Calculations on a gain peak (mostly the N-C stretch of CH3 bonded to N) in the infrared difference spectrum (after less before, reacting groups only, field normal to the surface, 20 cm-1 line width) of the step O-H* + Hf(NEtMe)4 → O-Hf(NEtMe)3* + HNEtMe on Si(100)-(2×1), with one OH and one H on each dimer, and every OH on the same side of the row (1.2 nm² cell) with r²SCAN+rVV10 (remark: not checked against measurements; the product may have lower forms) yield an increase in I_IR per cell, reported as one line of the same peak amplitude of 23 km/mol.
With optB88-vdW//rev-vdW-DF2, we obtain for the reaction SiH3CH3* → CH3* + SiH3* on W(110) (remark: not checked against measurements) a reaction energy E_rxn, non-interacting separate adsorbates of 0.08 eV.
With HISS, we obtain for an Al vacancy near the interface of pseudomorphic Al0.25Ga0.75N on GaN(0001) (6.1 Å into the Al0.25Ga0.75N from interface 2, the N face, (000-1), of GaN against Al0.25Ga0.75N, at a site bonded to 4 N) (remark: one site in one model; the same calculation in HSE06 missed its lab check) a thermodynamic charge transition level ε(0/-1) referenced to the GaN valence band maximum of 1.61 eV, a thermodynamic charge transition level ε(-1/-2) referenced to the GaN valence band maximum of 2.16 eV and a thermodynamic charge transition level ε(-2/-3) referenced to the GaN valence band maximum of 2.51 eV.
With DFT (r2SCAN), we obtain for an O vacancy occupied by a single H atom in amorphous In-Sn-Zn-O (In:Sn:Zn = 4:1:1) (charge -1, with H bonded to In at 1.82 Å, Sn at 2.25 Å, In at 2.41 Å, and 2.64 Å from the nearest O) (remark: a learned potential made the glass; this method's wavenumbers just missed their lab check) a wavenumber of the stiffest harmonic H mode of 1362 cm^-1 and a Bader charge of the hydrogen atom of -0.47 e.